At the rev-vdW-DF2 level, rhombohedral SnGeSTe (R3m) (-3.6% biaxial strain in the (0001) plane, other dimensions held) shows a total energy per atom referenced to zero strain of 25.29 meV atom⁻¹ and an average in-plane stress (tensile positive) of -4.426 GPa.
According to MACE-MPA-0 (machine-learned potential), Zn2Al3 (C2/m) (-1% biaxial strain in the (100) plane) has a total energy per atom referenced to zero strain of 0.454 meV atom⁻¹ and an average in-plane stress (tensile positive) of -0.441 GPa.
According to MACE-MPA-0 (machine-learned potential), Ti3GeO8 (Cmmm) (+1.2% biaxial strain in the (010) plane) has a total energy per atom referenced to zero strain of 4.984 meV atom⁻¹ and an average in-plane stress (tensile positive) of 6.227 GPa.
At the PET-OMat-S (machine-learned potential) level, GeSi7 (R3m) (-0.8% biaxial strain in the (0001) plane) shows a total energy per atom referenced to zero strain of 1.659 meV atom⁻¹ and an average in-plane stress (tensile positive) of -1.623 GPa.
According to PBE+D3, hexagonal Cs$_4$SnPI$_3$ (P$\bar{6}$m2) (+1.5% uniaxial strain along [0001]) (remark: doubtful) has a total energy per atom referenced to zero strain of 1.760 meV atom⁻¹.
According to PBEsol+D3(BJ), H2ZnSO5 (P-1) (-3.6% biaxial strain in the (100) plane, other dimensions held) has a total energy per atom referenced to zero strain of 16.95 meV atom⁻¹ and an average in-plane stress (tensile positive) of -8.933 GPa.
According to SevenNet-0 (machine-learned potential), trigonal Ga$_2$AlN$_3$ (P3m1) (+1.6% uniaxial strain along [0001]) has a total energy per atom referenced to zero strain of 2.947 meV atom⁻¹ and a uniaxial stress (tension positive) of 5.193 GPa.
According to EAM (force field), orthorhombic WMo$_3$ (Cmmm) (-1.5% uniaxial strain along [010]) has a total energy per atom referenced to zero strain of 3.739 meV atom⁻¹ and a uniaxial stress (tension positive) of -5.055 GPa.
At the BLYP level, cubic CsCdCl3 (Pm-3m) (-1.5% biaxial strain in the (001) plane) shows a total energy per atom referenced to zero strain of 2.417 meV atom⁻¹ and an average in-plane stress (tensile positive) of -0.824 GPa.
According to Stillinger-Weber (force field), tetragonal Hg$_2$SeTe (P$\bar{4}$m2) (-4.5% uniaxial strain along [001], other dimensions held) has a total energy per atom referenced to zero strain of 12.77 meV atom⁻¹ and a uniaxial stress (tension positive) of -3.001 GPa.
According to PBE, Cd2AsCl (P3m1) (-1.2% biaxial strain in the (0001) plane) has a total energy per atom referenced to zero strain of 2.542 meV atom⁻¹ and an average in-plane stress (tensile positive) of -0.959 GPa.
According to PBEsol, ringwoodite (Mg$_2$SiO$_4$) (-3% biaxial strain in the (001) plane, other dimensions held) has a total energy per atom referenced to zero strain of 25.99 meV atom⁻¹ and an average in-plane stress (tensile positive) of -15.33 GPa.
At the PBE level, orthorhombic InAlAsSb (Pmm2) (-1.2% biaxial strain in the (001) plane) shows a total energy per atom referenced to zero strain of 2.286 meV atom⁻¹ and an average in-plane stress (tensile positive) of -0.942 GPa.
According to AM05, Cd6S5Se (P3m1) (+1.6% biaxial strain in the (10-10) plane) has a total energy per atom referenced to zero strain of 3.156 meV atom⁻¹ and an average in-plane stress (tensile positive) of 1.281 GPa.
According to PBEsol, an atomically thin sheet of SnGeBi$_4$Te$_8$ (-1% uniaxial strain in its plane, at right angles to a shortest lattice vector) has a total energy per atom referenced to zero strain of 0.591 meV atom⁻¹ and a uniaxial membrane stress (negative in compression) of -0.753 N/m.
According to MACE-MPA-0 (machine-learned potential), monoclinic PtIr$_3$GeSi$_3$ (Pm) (+2.4% uniaxial strain along [010], other dimensions held) has a total energy per atom referenced to zero strain of 6.420 meV atom⁻¹ and a uniaxial stress (tension positive) of 5.613 GPa.
At the rigid-ion Morse (force field) level, tetragonal BaTiO3 (P4mm) (-1.5% biaxial strain in the (001) plane) (remark: doubtful) shows a total energy per atom referenced to zero strain of 4.004 meV atom⁻¹ and an average in-plane stress (tensile positive) of -3.386 GPa.
At the rev-vdW-DF2 level, orthorhombic B$_3$PAs$_2$ (Imm2) (+2.4% biaxial strain in the (100) plane, other dimensions held) shows a total energy per atom referenced to zero strain of 16.80 meV atom⁻¹ and an average in-plane stress (tensile positive) of 8.072 GPa.
At the PBEsol level, Cd2SeTe (P3m1) (-1.6% biaxial strain in the (0001) plane) shows a total energy per atom referenced to zero strain of 4.156 meV atom⁻¹ and an average in-plane stress (tensile positive) of -1.285 GPa.
According to PET-MAD-S 1.6 (machine-learned potential), beta-Sn$_3$N$_4$ (+3% uniaxial strain along [0001]) has a total energy per atom referenced to zero strain of 9.616 meV atom⁻¹ and a uniaxial stress (tension positive) of 6.124 GPa.
According to r2SCAN+D4, In2Ga2SSe3 (P3m1) (-2% uniaxial strain along [11-20]) (remark: doubtful: it includes the strain energy of another functional's geometry) has a total energy per atom referenced to zero strain of 2.268 meV atom⁻¹.
At the PET-OMAD-S (machine-learned potential) level, tetragonal ZnIn$_2$Se$_4$ (I$\bar{4}$) (+2% biaxial strain in the (001) plane, other dimensions held) shows a total energy per atom referenced to zero strain of 4.568 meV atom⁻¹ and an average in-plane stress (tensile positive) of 1.314 GPa.
According to MACE-MPA-0 (machine-learned potential), Cs2KInI6 (Fm-3m) (-1.2% biaxial strain in the (001) plane) has a total energy per atom referenced to zero strain of 1.136 meV atom⁻¹ and an average in-plane stress (tensile positive) of -0.311 GPa.
According to PET-OMAD-S (machine-learned potential), Sn3PtS8 (R-3m) (+1.6% biaxial strain in the (0001) plane, other dimensions held) has a total energy per atom referenced to zero strain of 3.106 meV atom⁻¹ and an average in-plane stress (tensile positive) of 1.350 GPa.